| Crystal | Case | Theory | Remark | ⁷¹Ga quadrupole coupling constant (C_Q) [MHz] |
|---|---|---|---|---|
| amorphous form of InGaZnO$_4$ | Ga atom (bonded to 4 O; 2.39 Å from the defect) at interstitial H (charge -1; as a hydroxyl; nearest metals Ga at 2.3 Å, Ga at 2.4 Å, Ga at 2.7 Å, Zn at 2.7 Å and Zn at 2.7 Å) | LAK on r2SCAN geometries | such values missed their lab check; a learned potential made the glass; the structure isn't a minimum in HSE06; it may ionize in a larger cell; metals trap two of the electrons, and in HSE06 such forms are almost never as stable as charge +1; includes a lasting rearrangement of the glass | -14.4 |